Within optB88-vdW, WMoTi2S8 in Pm, #6 (remark: doubtful: it includes the strain energy of another functional's geometry) is found to have a mixing energy relative to TiMoS4 and TiWS4 in the R3m structure of -1.890 meV per atom.